{"compound": "InPS₄(001) surface", "space_group": "I4̄", "system": "top layer a half-occupied layer of In, then 2 S", "method": "r2SCAN meta-GGA", "outer atoms move out from slab middle (In) [Å]": -1.85}